First-principles data

Task: estimate the HSE06 on r²SCAN geometries result for a Ga atom (bonded to 4 O at 1.83 to 1.87 Å) (the highest in coupling of 3 such) in amorphous gallium zinc oxide with an atomic Ga:Zn ratio of 5:1 (defect-free, quenched sample 4) (remark: such values missed their lab check; a learned potential made the glass).
Answer: ⁷¹Ga NMR quadrupolar coupling parameter C_Q 14.9 MHz

Task: estimate the r²SCAN result for a Ga atom (bonded to 4 O; 2.96 Å from the defect) at an O vacancy holding one H (charge +1; as H on metal; the missing O was bonded to 1 Ga and 3 Zn; nearest metals Zn at 2.0 Å, Zn at 2.0 Å, Ga at 2.1 Å, Zn at 2.1 Å and Ga at 3.2 Å) in amorphous gallium zinc oxide with an atomic Ga:Zn ratio of 1:1 (remark: such values missed their lab check; a learned potential made the glass; the sign means little, as η is near 1).
Answer: ⁷¹Ga NMR quadrupolar coupling parameter C_Q 4.9 MHz and electric field gradient asymmetry parameter 0.94

Task: estimate the r²SCAN result for a Ga atom (bonded to 4 O at 1.83 to 1.86 Å) (the 3rd highest in coupling of 3 such) in amorphous In-Ga-Zn oxide (In:Ga:Zn = 2:3:1) (defect-free, quenched sample 7) (remark: such values missed their lab check; a learned potential made the glass).
Answer: ⁷¹Ga NMR quadrupolar coupling parameter C_Q -7.4 MHz and electric field gradient asymmetry parameter 0.71

Task: estimate the HSE06 on r²SCAN geometries result for a Ga atom (bonded to 4 O; 3.37 Å from the defect) at interstitial H (charge -1; as a hydroxyl; nearest metals Ga at 2.4 Å, Zn at 2.5 Å, Zn at 2.7 Å, Ga at 3.2 Å and Ga at 3.2 Å) in amorphous Ga-Zn oxide (Ga:Zn = 2:1) (remark: such values missed their lab check; a learned potential made the glass; metals trap two of the electrons).
Answer: ⁷¹Ga NMR quadrupolar coupling parameter C_Q 10.1 MHz